Computed values

Formula, Symmetry, Functional, Shear modulus μ [GPa], E-modulus [GPa]
tetragonal Na4RhO4, "I4/m, No. 87", DFT (r2SCAN), 27, 69
orthorhombic SrSi6N8, "Imm2, No. 44", DFT (r2SCAN), 109, 268
cubic magnesium nitride, -, DFT (r2SCAN), 86, 207
tetragonal Fe3Au, "P4/mmm, No. 123", DFT (r2SCAN), 49, 135
tetragonal MnPd15Sn4, "P4/mmm, No. 123", DFT (r2SCAN), 54, 147
cubic Ti3SnN, "Pm-3m, No. 221", DFT (r2SCAN), 75, 193
monoclinic BaRuO4, "P2_1/c, No. 14", DFT (r2SCAN), 18, 49
orthorhombic Cs2ZrSe3, "Cmcm, No. 63", r2SCAN+rVV10, 10, 25